First-principles data

compound, case, theory, remark, equilibrium charge state for E_F = E_VBM of 4H-SiC [e], equilibrium charge state at E_F = E_C in 4H-SiC [e]
O_C + H near the SiO2/4H-SiC interface on the (11-20) face, distance 2.5 Å from interface 1 into 4H-SiC, HSE, one site in one model; shallow levels aren't counted, 1, -1